Calculated properties

Cu2NiSn (P4/nmm) was studied in r²SCAN (remark: without LO-TO splitting), where its highest zone-center phonon equals 229 cm-1.
Within MACE-MPA-0 (machine-learned potential), NaAs3O4Br2 (Amm2) (remark: without LO-TO splitting) is found to have a highest zone-center phonon of 595 cm-1.
Within vdW-DF3-opt2, ordered Mg0.5Zn0.5S (P-4m2) (under biaxial strain of +0.75% in the (001) plane) (remark: without LO-TO splitting) is found to have a highest zone-center phonon of 350 cm-1.
Within GGA-PBEsol, SrAuZn2Ga (I4mm) (remark: without LO-TO splitting) is found to have a highest zone-center phonon of 187 cm-1.
Within GFN1-xTB (tight binding), a 2D slab of WMoS3Se (+2% in-plane uniaxial strain perpendicular to the shortest lattice vector, other dimensions fixed) (remark: without LO-TO splitting) is found to have a highest zone-center phonon of 413 cm-1.
C18H12AgS12 (P-1) was studied in rVV10 (remark: without LO-TO splitting), where its highest zone-center phonon equals 3016 cm-1.
Cu4HF3 (Pm-3m) was studied in GGA-PBEsol (remark: without LO-TO splitting), where its highest zone-center phonon equals 279 cm-1.
Cu5Al3 (P3m1) was studied in EAM (force field) (remark: without LO-TO splitting), where its highest zone-center phonon equals 285 cm-1.
CuAuInSn2 (P3m1) was studied in GGA-PBEsol (remark: without LO-TO splitting), where its highest zone-center phonon equals 188 cm-1.
Co2Fe5Ni5 (C2/m) was studied in SevenNet-0 (machine-learned potential) (remark: without LO-TO splitting), where its highest zone-center phonon equals 262 cm-1.
Within MACE-MPA-0 (machine-learned potential), CsK2Cu3C6 (C2/m) (remark: without LO-TO splitting) is found to have a highest zone-center phonon of 1896 cm-1.
C2Cl4N3P (Cmcm) (under 8 GPa pressure) was studied in rVV10 (remark: without LO-TO splitting), where its highest zone-center phonon equals 1522 cm-1.
Within GGA-PBEsol, MnAlSn (P4/nmm) (remark: without LO-TO splitting) is found to have a highest zone-center phonon of 310 cm-1.
AuCu3-type YSn3 was studied in LDA (remark: without LO-TO splitting), where its highest zone-center phonon equals 157 cm-1.
In2TiN3 (Cmmm) was studied in MACE-MPA-0 (machine-learned potential) (remark: without LO-TO splitting), where its highest zone-center phonon equals 473 cm-1.
Within MACE-MPA-0 (machine-learned potential), Mn2Co3Si (P6_3/mmc) (remark: without LO-TO splitting) is found to have a highest zone-center phonon of 438 cm-1.
Within PET-OMat-S (machine-learned potential), Fe2Mn3Pd4 (C2/m) (remark: not the ground state; without LO-TO splitting) is found to have a highest zone-center phonon of 243 cm-1.
Zn3SSeTe (Imm2) was studied in GGA-PBEsol (remark: without LO-TO splitting), where its highest zone-center phonon equals 279 cm-1.
Mg2N (R-3m) was studied in rVV10 (remark: without LO-TO splitting), where its highest zone-center phonon equals 470 cm-1.
LaZrAs2 (R-3m) was studied in SevenNet-l3i5 (machine-learned potential) (remark: without LO-TO splitting), where its highest zone-center phonon equals 195 cm-1.
Within GGA-PBEsol, hcp copper (under biaxial strain of +4.5% in the (0001) plane) (remark: without LO-TO splitting) is found to have a highest zone-center phonon of 261 cm-1.
Within PET-MAD-S 1.6 (machine-learned potential), PbZn4S3Se2 (I-4m2) (remark: without LO-TO splitting) is found to have a highest zone-center phonon of 315 cm-1.
Within rVV10, C28F14O6 (P2_1/c) (remark: without LO-TO splitting) is found to have a highest zone-center phonon of 1749 cm-1.
Within PET-OMAD-S (machine-learned potential), CsRbBrI (P4/mmm) (-3% uniaxial strain along [100], other dimensions held) (remark: without LO-TO splitting) is found to have a highest zone-center phonon of 93 cm-1.
Ti2MoS2Se4 (P3m1) was studied in rVV10 (remark: without LO-TO splitting), where its highest zone-center phonon equals 400 cm-1.
In6TeSe2S3 (P3m1) was studied in MACE-MPA-0+D3(BJ) (machine-learned potential) (remark: without LO-TO splitting), where its highest zone-center phonon equals 286 cm-1.
RhCo3 (Imm2) was studied in GGA-PBEsol (remark: without LO-TO splitting), where its highest zone-center phonon equals 306 cm-1.
C14F8S2 (P21/c) was studied in rVV10 (remark: without LO-TO splitting), where its highest zone-center phonon equals 1611 cm-1.
Within PET-OMat-S (machine-learned potential), Rh5TlAl4 (P4/mmm) (remark: without LO-TO splitting) is found to have a highest zone-center phonon of 387 cm-1.
GaHfZr2N4 (P2/m) was studied in GGA-PBEsol (remark: without LO-TO splitting), where its highest zone-center phonon equals 583 cm-1.
MgLa2Cu3Al4 (P-4m2) was studied in HSE (remark: without LO-TO splitting), where its highest zone-center phonon equals 312 cm-1.
Within GGA-PBEsol, CuGePS (R3m) (remark: without LO-TO splitting) is found to have a highest zone-center phonon of 398 cm-1.